formula & system & functional & remark & local s spin magnetization inside the PAW sphere [electrons] & p spin population ρ$_{p}$ inside the atom's PAW sphere [electrons] & d-projected spin population within the atomic PAW sphere [electrons] \\
\hline
underdense amorphous InGaZnO$_{4}$ of density 4.75 g/cm³ & In atom (neighbours O at 2.04, 2.05, 2.12, 2.22 and 2.30 Å; nearest metal Ga at 2.89 Å; 3.99 Å from the defect) at an O vacancy holding one H (charge 0; as H on metal; the missing O was bonded to 2 In and 1 Ga; nearest metals Ga at 1.8 Å, In at 2.0 Å, In at 3.0 Å, Zn at 3.1 Å and In at 3.8 Å) & r²SCAN & a learned potential made the glass; this form is never the stable one in HSE06 & -0.001 & -0.001 & 0.000 \\